Computed values

At the r²SCAN+rVV10//rev-vdW-DF2 level, the splitting of adsorbed H<sub>2</sub> into 2 adsorbed hydrogen atoms on the molybdenum (321) surface carrying 2.7 CH<sub>2</sub>CHCH<sub>2</sub> species per square nanometer (1.11 nm² cell) (remark: not checked against measurements) shows an energy change of the surface reaction, each species adsorbed on its own of -1.37 eV.
At the rev-vdW-DF2 level, the reaction Cu(dmap)* → Cu(CH3N(CH3)CH2C(CH3)O)* + H* on Al/Cu-terminated η2-CuAl(001) (axes b < c < a) (dmap: 1-dimethylamino-2-propoxide) (remark: this method puts whole depositions too far uphill) shows an energy change of the surface reaction, each species adsorbed on its own of 0.41 eV.
According to r²SCAN+rVV10, the etch step *RuF3 + *F → RuF4(g) (the Ru is an adatom, and takes F from the terrace) on RuAl(110) with 9.0 F per nm² on its terrace (1.00 nm² cell) (remark: not checked against measurements; includes a rearrangement of the surface; its electronic state is in doubt; other bonds change too; r2SCAN+rVV10's magnetism here may be an artefact; the initial surface has a lower form) has a surface reaction energy before product desorption of 0.58 eV.
At the HSE06-D3(BJ)//r²SCAN+rVV10 level, the reaction SiH2Cl* → SiH2* + Cl* (decomposition of an adsorbed fragment; the group's Cl moves to a surface Si atom that is three or more bonds from its site, and its Si atom bonds to a surface Si atom that is two bonds from its site) at the two atoms of one dimer (Si-SiH2Cl and Si-Cl) on otherwise clean Si(001)-2×1 with in-plane strain ε∥ = +1.5% (2.44 nm² cell) (remark: not checked against measurements; a state with two lone dangling bonds may have a lower, spin-polarized form; the reference surface relaxed to a lower form) shows a reaction energy, E(products) − E(reactants) of -0.49 eV.
At the optB88-vdW//rev-vdW-DF2 level, detachment of CO from surface-bound Rh(CO), with both CO and Rh staying adsorbed, on Rh(100) (remark: this method puts whole depositions too far uphill) shows an energy change of the surface reaction, each species adsorbed on its own of -0.16 eV.
At the r²SCAN+rVV10 level, the reaction O-H* + AlCl3 → O-AlCl2* + HCl (first ligand exchange) on hydroxylated m-ZrO<sub>2</sub>(-111) with 4.5 bridging OH per nm² (1.33 nm² cell) (remark: not checked against measurements) shows an overall reaction energy ΔE (isolated reactants → isolated products) of -2.16 eV.
At the RPBE//rev-vdW-DF2 level, the reaction Mo(PF3)3* → Mo(PF3)2* + PF3* on Si-terminated hexagonal MoSi2(10-11) (remark: this method puts whole depositions too far uphill) shows an energy change of the surface reaction, each species adsorbed on its own of 0.30 eV.
According to rev-vdW-DF2, the surface reaction BH<sub>3</sub>* + F* ⟶ BH<sub>2</sub>* + HF* on the Pt(111) slab (remark: not checked against measurements) has an energy change of the surface reaction, each species adsorbed on its own of -0.64 eV.